Computed values

trigonal Mg2Pb(10-10) (space group P-3m1, no. 164), 14.7 Å thick film by PBEsol → WF 3.75 eV
VNiSi (space group F-43m) by PET-OMat-S (machine-learned potential) → minimum optical phonon frequency ω_min at the Γ point (imaginary modes negative) 280.9 cm^-1